formula  space group  case  functional  remark  VBM depth below vacuum [eV]
SrGe(PO4)2  C2/m  (11-2) surface  DFT (r2SCAN)  -  7.70
GaMo4Se4S4  No. 216  (100) slab  DFT (r2SCAN)  -  5.34
InGaTe3  No. 9  (010) slab  DFT (PBEsol)  -  4.95
strontium hexaluminate (SrAl12O19)  No. 194  (10-10) slab  r2SCAN+rVV10  -  5.69
Y3ScS6  No. 58  (010) slab  DFT (r2SCAN)  -  4.56
SmAgO2  R-3m  (01-12) surface  DFT (r2SCAN)  4f levels left out  5.19
ZnBeSe2  No. 122  (102) slab  DFT (r2SCAN)  -  6.12
Cd4SeS3  R3m  (11-20) surface  DFT (r2SCAN)  -  6.13
Cu2CdO4  No. 88  (211) slab  DFT (r2SCAN)  -  6.16
Sr4BiO7  No. 4  (10-3) slab  DFT (r2SCAN)  -  4.35
C-type promethium sesquioxide  -  (111) slab  r2SCAN+rVV10  4f levels left out  5.43
As2SO6  No. 18  (001) slab  r2SCAN+rVV10  -  7.42
X2-yttrium monosilicate  No. 15  (20-1) slab  DFT (r2SCAN)  -  6.56
Sr(IO3)2·H2O  No. 14  (11-1) slab  DFT (r2SCAN)  -  6.95
AlF3  Pm-3m  (210) surface  r2SCAN+rVV10  -  9.93
silicon diselenide (SiSe2)  No. 122  (110) slab  r2SCAN+rVV10  -  6.44
Cd4ZnTe5  I-4  (210) surface  DFT (r2SCAN)  -  5.50
DySiO  No. 166  (0001) slab  r2SCAN+rVV10  4f levels left out  3.26
scandium sesquisulfide (Sc2S3)  No. 70  (010) slab  DFT (r2SCAN)  -  5.83
CaAl2O4  P21/c  (100) surface  DFT (r2SCAN)  -  5.02
Al11Se16  No. 115  (110) slab  DFT (r2SCAN)  -  5.72
CdZn3S4  No. 121  (102) slab  DFT (r2SCAN)  -  6.30
AgInAl4Te8  No. 5  (100) slab  DFT (r2SCAN)  -  5.51
Na2CuAs  Cmcm  (100) surface  DFT (r2SCAN)  -  2.40
NaVO2(SeO4)·H2O  No. 14  (10-2) slab  DFT (r2SCAN)  -  7.97
Ga2GeS  No. 122  (110) slab  r2SCAN+rVV10  -  5.13
Hf3O3N2  No. 63  (110) slab  r2SCAN+rVV10  -  5.61
BaAg2SiS4  No. 23  (010) slab  DFT (r2SCAN)  -  5.28
Ca2BiO4  Pbam  (130) surface  r2SCAN+rVV10  -  4.71
distorted infinite-layer CaFeO2  -  (101) slab  DFT (r2SCAN)  -  4.08
Ag2CdGeTe4  No. 121  (001) slab  DFT (r2SCAN)  -  5.09
Gd2(CN2)NBr  Cmmm  (201) surface  DFT (r2SCAN)  -  4.51